Simulation summary

[DFT-r2SCAN] cubic HgTe (mercury(II) telluride) in F-43m, ε = +2% along [111], all other strain components zero: energy relative to the unstrained cell = 2.912 meV/atom, uniaxial stress, positive in tension = 1.303 GPa
[DFT-HSE06] AuSn2 in Pnnm, +4.5% biaxial strain in the (010) plane (remark: doubtful): energy relative to the unstrained cell = 28.30 meV/atom
[r²SCAN+D4] tetragonal BCu2GaTe4 in I-4, ε = +1% along [100], all other strain components zero: energy relative to the unstrained cell = 0.717 meV/atom, uniaxial stress, positive in tension = 0.954 GPa
[MACE-MPA-0 (machine-learned potential)] rhombohedral InGaZnO4 (indium gallium zinc oxide) in R3m, -3% isotropic strain within the (11-20) plane: energy relative to the unstrained cell = 14.58 meV/atom, mean in-plane stress, positive in tension = -6.246 GPa